Relaxed structures from a DFT study of interstitial O near the interface of Hf0.5Zr0.5O2/SiO2 on Si(001)

They can include metastable forms and reference structures, such as a clean host or a free molecule. Learned potentials proposed many of the starting structures, and made any amorphous part.

A periodic cell (H8Hf34O261Si244Zr32), relaxed in HSE06:
579
Lattice="10.8885 10.8885 0 -10.8885 10.8885 0 1.0861 -0.355 38.0228" pbc="T T T"
O -2.527 8.104 0.224
O -8.029 13.61 0.151
O 2.902 13.604 0.219
O -2.536 18.998 0.23
Si -1.403 9.277 0.263
Si -6.846 14.729 0.284
Si 4.099 14.707 0.317
Si -1.392 20.15 0.283
Si 1.605 1.719 0.419
Si 2.044 7.077 0.373
Si -6.75 9.388 0.441
Si 2.039 17.943 0.384
Si -3.653 6.972 0.512
Si 4.163 9.392 0.476
Si 1.711 12.535 0.527
Si -3.361 12.73 0.541
Si -3.665 17.874 0.531
Si -1.669 3.576 0.64
Si 7.578 12.667 0.607
Si -1.659 14.481 0.593
Si 0.278 8.165 1.549
Si -8.036 10.942 1.627
Si 0.28 19.033 1.563
Si 3.05 5.465 1.711
Si -2.402 10.927 1.682
Si 2.921 10.913 1.735
Si 5.731 13.642 1.687
Si -5.194 13.678 1.663
Si 3.071 16.342 1.711
Si -2.543 5.387 1.818
Si -5.222 8.193 1.761
Si 5.675 8.193 1.799
Si 8.532 10.891 1.757
Si 0.142 13.637 1.835
Si -2.544 16.269 1.806
Si 0.136 2.758 1.876
Si -1.064 6.803 3.001
Si -9.328 9.534 3.012
Si 1.556 9.518 3.04
Si -3.825 9.585 3.043
Si -6.59 12.269 2.981
Si 4.345 12.266 3.045
Si -1.071 17.679 3.006
Si 1.594 4.163 3.075
Si -6.516 6.796 3.132
Si 4.362 6.791 3.143
Si 7.076 9.572 3.089
Si 1.596 15.038 3.059
Si -1.062 1.291 3.221
Si -3.92 4.102 3.176
Si -1.09 12.186 3.174
Si -3.939 15 3.163
Si 0.244 5.492 4.447
Si -7.945 8.186 4.393
Si -2.453 8.175 4.369
Si 2.938 8.176 4.415
Si -5.232 10.917 4.387
Si 5.684 10.91 4.437
Si -7.928 13.631 4.385
Si -2.516 13.596 4.436
Si 2.961 13.633 4.393
Si 0.249 16.367 4.439
Si -2.444 19.046 4.394
Si -2.501 2.706 4.46
Si -5.215 5.464 4.542
Si -10.592 10.833 4.517
Si 0.269 10.845 4.496
Si -5.218 16.353 4.548
Si -1.122 4.095 5.785
Si 4.281 4.079 5.815
Si -3.801 6.84 5.802
Si 1.594 6.836 5.802
Si -6.574 9.543 5.765
Si -1.128 9.502 5.802
Si 4.314 9.536 5.783
Si -9.247 12.263 5.8
Si -3.881 12.253 5.783
Si 1.629 12.261 5.79
Si 7.027 12.256 5.815
Si -1.128 14.977 5.773
Si 4.281 14.974 5.817
Si -3.804 17.721 5.817
Si 1.597 17.728 5.784
Si -1.116 20.384 5.814
Si 0.245 2.729 7.143
Si -5.199 8.191 7.141
Si -2.502 10.887 7.12
Si 8.402 10.883 7.137
Si -5.223 13.615 7.149
Si 0.238 13.616 7.137
Si 2.937 16.363 7.146
Si -2.469 5.454 7.169
Si 2.938 5.466 7.152
Si 0.23 8.161 7.173
Si 5.69 8.186 7.155
Si -7.904 10.906 7.169
Si 2.973 10.906 7.167
Si 5.665 13.621 7.155
Si -2.467 16.332 7.17
Si 0.239 19.041 7.176
Si -1.138 1.364 8.491
Si -3.862 4.088 8.507
Si 1.588 4.112 8.505
Si -6.567 6.813 8.498
Si -1.121 6.81 8.545
Si 4.321 6.807 8.504
Si -9.288 9.529 8.506
Si -3.837 9.548 8.508
Si 1.594 9.53 8.506
Si 7.055 9.546 8.515
Si -6.546 12.267 8.534
Si -1.148 12.251 8.481
Si 4.336 12.268 8.531
Si -3.862 14.969 8.505
Si 1.585 15.004 8.496
Si -1.119 17.693 8.544
Si 0.191 10.869 9.836
Si 11.088 10.867 9.84
Si 2.975 13.674 9.845
Si -2.515 2.71 9.862
Si 2.979 2.781 9.85
Si -5.216 5.449 9.87
Si 0.233 5.443 9.894
Si 5.674 5.443 9.871
Si -7.91 8.182 9.867
Si -2.5 8.179 9.887
Si 2.975 8.181 9.866
Si 8.393 8.175 9.889
Si -5.169 10.911 9.88
Si 5.717 10.913 9.877
Si -2.516 13.595 9.863
Si 0.234 16.329 9.894
Si 1.587 1.378 11.086
Si 1.582 12.269 11.08
Si -1.181 4.087 11.205
Si -3.879 6.819 11.228
Si 1.607 6.822 11.225
Si 7.011 6.816 11.228
Si -6.509 9.535 11.208
Si 4.377 9.535 11.205
Si -1.181 14.973 11.204
Si 1.609 17.71 11.224
Si 4.34 4.105 11.282
Si -1.161 9.54 11.272
Si 9.731 9.538 11.272
Si -3.838 12.247 11.296
Si 7.049 12.25 11.293
Si 4.338 14.996 11.278
Si 0.194 2.654 12.441
Si -7.897 10.973 12.414
Si 2.988 10.974 12.408
Si 0.194 13.542 12.441
Si -2.531 5.465 12.582
Si 2.986 5.518 12.614
Si -5.186 8.182 12.642
Si 0.24 8.173 12.585
Si 5.702 8.181 12.639
Si -2.53 16.351 12.581
Si 2.986 16.407 12.614
Si 0.242 19.06 12.585
Si -2.536 10.85 12.706
Si 8.352 10.851 12.703
Si -5.189 13.618 12.669
Si 5.698 13.62 12.665
Si 1.55 4.045 13.713
Si 1.687 9.606 13.749
Si 1.55 14.934 13.713
Si -9.2 9.604 13.751
Si -1.14 6.819 13.937
Si -6.589 12.205 13.94
Si -1.084 12.213 13.935
Si 4.297 12.205 13.934
Si 9.803 12.213 13.934
Si -1.14 17.706 13.935
Si -3.859 4.127 14.033
Si -3.857 15.015 14.034
Si -6.618 6.926 14.057
Si 4.271 6.927 14.055
Si -3.865 9.481 14.159
Si 7.023 9.481 14.155
Si 2.638 2.521 15.074
Si 0.062 5.181 15.072
Si 2.638 13.41 15.073
Si 0.062 16.069 15.071
Si 0.58 0.186 15.166
Si -2.148 2.97 15.196
Si -7.59 8.782 15.228
Si 3.297 8.782 15.226
Si -5.77 10.404 15.24
Si 5.117 10.405 15.235
Si 0.58 11.075 15.167
Si -2.147 13.858 15.197
Si -5.019 5.772 15.325
Si 5.87 5.772 15.322
Si -2.63 7.848 15.474
Si 8.258 7.848 15.47
O 1.58 1.396 15.602
O 1.582 12.284 15.603
O -1.031 4.084 15.671
O -1.03 14.972 15.672
O -3.808 6.767 15.776
O 7.08 6.768 15.774
H 0.846 5.803 16.159
H 0.848 16.693 16.158
O 3.053 3.33 16.419
O 3.055 14.218 16.418
O -2.705 13.093 16.53
O 8.183 13.095 16.529
O 0.338 10.255 16.568
H -5.488 10.829 16.641
H 5.4 10.832 16.635
O 0.339 21.145 16.569
O 5.132 5.412 16.729
O 2.515 8.666 16.695
O 5.133 16.302 16.732
O 2.517 19.556 16.698
O -1.962 8.11 16.959
O -1.96 19 16.954
Si 1.309 9.374 17.543
Si 1.31 20.264 17.544
O -4.409 14.45 17.91
O 6.482 14.453 17.914
Si 2.588 3.397 17.966
O -0.84 5.94 18.002
Si -3.022 13.625 18.024
Si 7.867 13.625 18.024
Si 2.588 14.285 17.964
O -0.84 16.829 17.998
O 1.072 4.006 18.091
Si 5.318 4.658 18.135
O 1.072 14.894 18.087
Si 5.318 15.547 18.139
Si -1.085 7.529 18.205
O 0.355 8.263 18.228
Si -1.083 18.418 18.201
O 0.357 19.152 18.226
O -1.662 3.504 18.503
O -1.663 14.394 18.502
O 3.829 4.22 18.636
O -8.233 12.809 18.591
O 2.654 12.808 18.587
O 3.829 15.106 18.636
Si -0.383 15.409 18.649
Si -0.383 4.521 18.653
O -8.905 10.277 18.705
O 1.983 10.275 18.704
O -3.421 12.42 18.997
O 7.469 12.419 18.995
O -4.956 5.581 19.318
O 5.936 5.582 19.312
Si -8.827 11.663 19.543
Si 2.06 11.662 19.54
O -1.858 7.77 19.638
O -1.856 18.662 19.633
O 0.553 1.26 19.914
O 0.551 12.147 19.911
O -4.248 10.113 20.001
O 6.643 10.114 20
O -0.173 4.761 20.228
O -0.171 15.65 20.223
Si -3.371 11.464 20.285
Si 7.521 11.463 20.283
O -1.78 11.158 20.48
O 9.112 11.157 20.478
Si -4.524 5.223 20.838
Si -4.524 16.113 20.833
O -7.961 11.504 20.89
O 2.926 11.506 20.888
Si -0.51 1.04 21.084
O -3.076 4.585 21.122
Si -0.511 11.929 21.082
O -3.077 15.473 21.118
Si -1.69 8.017 21.237
Si -1.685 18.908 21.232
Hf -4.901 8.829 21.328
Hf 5.988 8.831 21.327
O -4.542 6.697 21.53
O 6.349 6.701 21.521
O -5.619 15.082 21.473
O 5.274 15.078 21.481
O -0.519 8.975 21.614
O -0.511 19.862 21.611
O 3.247 5.79 21.713
O -3.83 12.128 21.673
O 7.063 12.128 21.672
O 3.254 16.675 21.723
Zr -1.172 4.493 21.843
Zr -1.172 15.381 21.837
O -0.863 2.429 21.913
O -6.745 8.263 21.947
O 4.141 8.266 21.929
O -0.862 13.319 21.911
O -3.037 8.595 22.042
O 7.856 8.597 22.037
O -1.565 6.616 22.098
O -1.562 17.506 22.089
O 2.844 3.177 22.206
Si 3.88 4.397 22.237
O 1.549 7.72 22.193
O 2.847 14.066 22.209
Si 3.886 15.282 22.246
O 1.553 18.603 22.202
O 0.139 0.303 22.375
Si 3.015 7.217 22.417
O 0.139 11.192 22.373
Si 3.017 18.099 22.43
O -5.466 10.28 22.621
O 5.419 10.285 22.617
Hf -7.762 11.96 22.803
Hf 3.128 11.96 22.8
O 0.385 4.812 23.19
Zr 0.686 9.253 23.158
O 0.387 15.701 23.183
Zr 0.689 20.141 23.16
O -8.306 9.997 23.314
O 2.582 9.996 23.311
Zr -3.314 6.66 23.366
Zr -3.31 17.553 23.356
Hf -4.316 11.768 23.568
Hf 6.574 11.772 23.565
O -6.014 12.838 23.608
O 4.877 12.841 23.604
O 1.58 1.849 23.763
O 1.581 12.735 23.762
O 3.831 4.622 23.893
O -4.432 5.044 23.878
O 3.836 15.504 23.902
O -4.432 15.937 23.857
Hf -0.461 1.576 23.979
O -2.043 4.9 23.974
Hf -0.462 12.464 23.978
O -2.489 12.895 24.034
O 8.4 12.896 24.04
O -2.043 15.792 23.965
O 3.337 7.232 24.088
O -5.018 7.632 24.105
O 5.87 7.64 24.087
O 3.338 18.112 24.1
Hf 1.837 3.854 24.226
Zr -6.454 9.222 24.172
Zr 4.433 9.227 24.167
Hf 1.835 14.741 24.221
O 0.571 7.853 24.714
O 0.577 18.744 24.72
Zr -0.474 6.048 24.784
O -2.179 7.467 24.834
O -0.274 10.662 24.788
O 10.62 10.661 24.789
Zr -0.47 16.94 24.774
O -2.171 18.364 24.819
O -4.66 10.185 24.941
O 6.227 10.19 24.938
Hf 5.028 5.953 25.027
Hf 5.027 16.836 25.048
O -7.186 11.236 25.126
O 3.699 11.241 25.119
Zr -3.391 14.535 25.056
Zr 7.499 14.532 25.075
O 0.101 3.087 25.309
O 0.104 13.977 25.303
O 1.375 5.504 25.502
O 1.375 16.39 25.497
O -4.326 12.601 25.565
O 6.561 12.602 25.566
Zr -6.361 13.107 25.771
Zr 4.523 13.112 25.765
O 2.696 3.032 25.95
O 2.692 13.926 25.952
O -5.312 14.938 25.966
O 5.575 14.934 25.986
Hf 2.14 7.342 26.064
O -7.195 8.787 26.081
O 3.688 8.796 26.074
Hf 2.142 18.22 26.073
O -4.203 6.295 26.385
O 6.693 6.294 26.357
O 3.753 6.066 26.562
O -2.278 9.769 26.583
O 8.613 9.777 26.579
O -1.116 16.907 26.645
O 3.748 16.941 26.582
O -1.116 6.016 26.66
Hf -2.6 7.599 26.842
Hf 8.295 7.599 26.826
Hf -0.369 10.463 26.837
Hf 10.526 10.458 26.835
Zr -4.072 10.655 26.814
Zr 6.821 10.661 26.808
O 1.452 0.794 26.915
O 1.253 9.141 26.927
O 1.447 11.687 26.917
O 1.264 20.023 26.933
O -2.917 3.77 26.975
Zr -7.876 10.485 26.969
Zr 3.008 10.496 26.962
O -2.911 14.661 26.954
O -0.962 1.483 27.126
O -0.963 12.378 27.115
Hf 0.916 2.733 27.215
Hf 0.919 13.626 27.212
O -6.188 11.794 27.398
O 4.686 11.814 27.398
O -4.378 8.822 27.631
O 6.512 8.82 27.605
Zr -4.408 15.831 27.925
Zr -4.406 4.947 27.953
O 1.895 6.903 28.108
O -0.941 7.932 28.104
O 1.883 17.769 28.115
O -0.935 18.825 28.092
O -3.63 12.05 28.232
O 7.254 12.054 28.233
O -0.508 14.829 28.246
O -0.516 3.938 28.264
O 2.224 3.795 28.388
Hf -2.029 13.42 28.443
O 2.237 14.648 28.41
Hf 8.86 13.414 28.459
O -5.997 14.559 28.48
O 4.898 14.576 28.518
Zr 3.342 5.494 28.555
O -2.882 6.191 28.607
Zr 3.337 16.362 28.578
O -2.884 17.088 28.582
Hf -0.95 5.878 28.82
Hf -0.95 16.771 28.811
O -5.705 6.415 28.927
O 5.203 6.41 28.901
O 2.741 9.735 28.941
O -0.298 10.348 28.926
O 10.61 10.34 28.922
Zr 0.801 8.533 29.048
O -8.126 9.717 28.951
Zr 0.811 19.411 29.048
Zr -5.307 12.793 29.251
Zr 5.589 12.802 29.264
O 0.908 1.884 29.416
Hf 5.782 8.338 29.439
O 0.895 12.759 29.444
Hf -5.13 8.347 29.465
O -3.621 14.376 29.454
O 7.277 14.361 29.487
O -5.497 10.475 29.708
O 5.4 10.475 29.679
O -7.172 12.401 29.955
O 3.724 12.411 29.98
O 0.17 6.943 30.187
O 0.157 17.841 30.192
Hf 2.344 2.978 30.274
O -1.65 12.795 30.328
O 9.247 12.774 30.34
Hf 2.32 13.847 30.311
O 2.917 5.093 30.446
O 7.388 8.261 30.442
O -3.526 8.221 30.461
O 2.866 15.963 30.467
Hf -7.289 10.372 30.595
Hf 3.617 10.373 30.565
Zr 10.882 11.386 30.635
Zr -0.037 11.387 30.658
O -1.37 4.676 30.821
O -1.368 15.598 30.754
O 4.407 8.474 30.924
O -6.484 8.486 30.98
O 0.859 9.376 30.962
O 0.889 20.252 30.959
O -5.096 13.449 31.308
O 5.833 13.404 31.339
Zr 7.903 14.136 31.495
Zr -3.017 14.162 31.455
O 1.946 0.861 31.674
O 1.032 3.71 31.702
O 1.929 11.771 31.712
O 0.981 14.57 31.756
Si -0.327 4.519 32.031
Si -3.187 8.412 32.025
Si 7.7 8.435 32.012
Si -0.373 15.428 32.003
O 3.458 3.372 32.171
O -3.817 4.939 32.196
Hf 0.26 7.874 32.217
O 3.482 14.268 32.198
O -3.828 15.856 32.192
Hf 0.253 18.769 32.221
O 2.382 7.222 32.311
O -1.726 7.857 32.276
O 9.889 10.979 32.329
O 2.373 18.091 32.342
O -1.74 18.747 32.289
O -3.443 9.95 32.417
O 7.461 9.973 32.427
O -1.046 11.017 32.365
Zr 2.493 5.194 32.546
O -3.141 12.588 32.622
Si -6.091 13.491 32.599
Si 4.823 13.487 32.618
Zr 2.46 16.06 32.576
O 0.327 5.826 32.697
O 3.223 9.838 32.698
O 7.832 12.596 32.729
O 0.294 16.713 32.698
O 6.466 7.627 32.8
O -7.699 9.84 32.768
O -4.381 7.601 32.852
O 4.708 5.966 33.018
Hf -6.852 7.95 33.036
Hf 4.052 7.964 32.991
Si 8.441 11.137 33.009
Si -2.521 11.159 32.995
O -6.644 11.999 32.952
O 4.261 11.997 32.958
Si 2.758 11.345 33.059
Si -8.157 11.364 33.067
O -1.315 14.579 33.071
O 4.738 16.856 33.075
O -1.11 3.612 33.16
Si -4.507 5.96 33.207
Si 6.346 5.988 33.178
O -5.479 14.17 33.948
O 0.294 8.727 34.008
O 5.483 14.159 33.953
O 0.278 19.611 34.019
O 1.918 0.786 34.393
O 2.436 5.269 34.498
O 2.025 11.519 34.457
O 2.442 16.154 34.513
O -3.692 5.862 34.617
O 7.093 5.96 34.623
O 8.406 10.938 34.633
O -2.695 11.051 34.621
Si -1.349 14.391 34.727
Si -0.876 3.469 34.813
O 3.423 7.679 34.864
O 3.381 18.57 34.902
O 0.635 2.907 35.163
O -0.142 13.361 35.223
O -2.668 13.618 35.173
O -1.618 7.481 35.343
O -1.409 15.862 35.339
O 3.42 2.595 35.418
O -1.246 4.93 35.377
Si -0.127 8.164 35.449
O 8.866 13.396 35.363
O 1.2 13.849 35.369
O -1.668 18.422 35.364
Si 1.933 1.949 35.533
Si 2.465 6.524 35.516
O 3.736 13.169 35.514
Si 5.294 13.605 35.488
Si -5.848 13.665 35.47
Si 2.428 17.403 35.537
Si -0.152 19.055 35.461
Si -2.391 6.08 35.575
Si -3.277 12.175 35.62
O -4.91 12.328 35.646
O 6.367 12.397 35.609
Si -2.5 17.056 35.585
Si 7.966 12.089 35.669
Si 2.255 12.578 35.659
O 0.958 7.03 35.825
O 0.905 17.885 35.819
O -0.082 9.244 36.69
O 5.556 14.617 36.737
O -5.446 14.663 36.698
O -0.066 20.126 36.71
O 1.872 1.253 36.996
O 2.919 5.966 36.973
O 2.874 16.836 36.991
O -2.997 6.013 37.078
O -2.746 11.827 37.09
O 2.106 11.843 37.081
O -3.079 16.972 37.094
O 8.302 11.645 37.171
H -0.109 3.635 37.327
H -5.012 9.607 37.257
H 5.895 9.64 37.303
H -0.12 14.594 37.291
O -6.745 7.903 37.987
O 4.156 7.927 38.001
